First-principles data

Task: estimate the ωB97M-V//ωB97X-D3(BJ) result for gaseous MoF4 (remark: the singlet is spin-contaminated, so the true gap may be twice this).
Answer: E(singlet) − E(triplet) 38.1 kJ/mol

Q: What does RPBE//rev-vdW-DF2 give for CH2CN surface species on a TaSi2(10-12) slab with silicon termination (remark: the same calculation in rev-vdW-DF2 missed its lab check)?
A: The formation energy referenced to gas-phase CH4, NH3 and H2 is 3.44 eV.

Task: estimate the TASK on r²SCAN+rVV10 geometries result for a shorted capacitor of tetragonal (P4mm) BaTiO3 (001) between RuO2-ended SrRuO3(001) electrodes (17 cation planes thick, ending in BaO, cubic perovskite SrRuO3 strained to fit the film, abrupt single-domain model, with La in place of all the outermost cations at its top interface, polarized away from the top interface, reached by spontaneous reversal from the opposite polarity) (remark: the same calculation in HSE06 missed its lab check; sensitive to spin; a band edge is near the Fermi level in r2SCAN+rVV10, so carriers may spill into the film).
Answer: φBn at the interface where P points from the electrode into the film 0.51 eV, electron SBH at the interface on the head side of the polarization vector 0.24 eV, hole Schottky barrier height with polarization pointing away from the interface 2.11 eV and p-type Schottky barrier with polarisation pointing towards the interface 2.38 eV

Q: What does optB88-vdW//rev-vdW-DF2 give for AlClI3 on Al/Ni-terminated NiAl(110) (remark: the same calculation in rev-vdW-DF2 missed its lab check; an adsorbate has partly split)?
A: The formation energy ΔEf with respect to solid aluminum and gaseous HCl, HI and H2 is -6.47 eV.

Task: estimate the CCSD(T)//ωB97X-D3(BJ) result for the gas-phase electron-impact dissociative ionization MoFCl4 + e⁻ → F⁺ + MoCl4 + 2e⁻ (remark: not checked against measurements; some of this molecule's thresholds have a large triples correction).
Answer: thermodynamic threshold (T = 0 K) 20.65 eV

Q: What does PBE0-D3(BJ)//ωB97X-D3(BJ) give for the gas-phase ion-pair formation e⁻ + BH3(NHMe2) → BH2(NHMe2)⁺ + H⁻ + e⁻ (remark: not checked against measurements)?
A: The thermodynamic threshold (T = 0 K) is 8.95 eV.

Task: estimate the PBEsol result for the band of the O-H stretch of OH bonded to Al (3 modes per cell) on amorphous Al2O3 surface with 7.2 OH groups per nm² (A_cell = 1.1 nm²) (remark: such values missed their lab check in r2SCAN+rVV10; one small patch, and a learned potential made the glass).
Answer: intensity-weighted band center in the harmonic approximation 3771 cm-1

Task: estimate the RPBE-D3//r²SCAN+rVV10 result for HfCl4(ads) on bare monoclinic-phase HfO2(-111) (non-dissociative adsorption, θ = 0.76 nm⁻²) (remark: not checked against measurements; partly dissociated, with a bond stretched by over 18%).
Answer: adsorbate binding energy Eb (more negative = stronger binding) -2.49 eV

Task: estimate the rev-vdW-DF2 result for HI adsorbed on Mo(110) with an Br precoverage of 6.2 nm⁻² (lateral cell area: 1.12 nm²) (remark: this method missed its lab check on clean surfaces; an adsorbed state may be short-lived).
Answer: change in adsorbate binding energy from the clean surface (positive = weakened, negative = strengthened) 0.28 eV

Q: What does r²SCAN+rVV10 give for Ir (single atom) / free-standing pristine 1L 1H-MoSe2 (at the highest point of the minimum-energy path through the sheet)?
A: The E_def of the sheet is 5.53 eV.

Task: estimate the PBEsol result for Fe on Ti's site in TiSi2 (Fddd) (with a the shortest axis and c the longest) (remark: it's magnetic in only some functionals).
Answer: μ_Fe of the defect atom (local, > 0 if aligned with the cell moment) 0.00 μ_B

Q: What does r²SCAN+rVV10 give for the reaction SnCl2(g) + H* → SnHCl2* (insertion in a surface bond) at a surface Ge atom next to Ge on (001)-oriented silicon with a chemisorbed hydrogen adlayer (2×1 reconstruction) (lateral cell size 2.36 nm²) (remark: not checked against measurements)?
A: The ΔE‡ relative to the adsorbed reactants is 1.39 eV, the ETS relative to the separated reactants is 0.72 eV, the reverse barrier is 1.39 eV and the overall energy barrier (largest rise from any state to a subsequent one) is 1.39 eV.